{"formula": "ZnInGaO4", "sg": "R3m", "case": "As on O's site, ordered model, (1 Ga + 3 Zn)-coordinated O site, neutral, 1 unpaired electron", "xc": "GGA-PBEsol", "on-site spring constant k_min of arsenic in the most compliant direction [eV/Å²]": 10.4, "on-site force constant of As along the intermediate principal axis [eV/Å²]": 12.2, "As self-force constant along the stiffest principal axis [eV/Å²]": 13.0}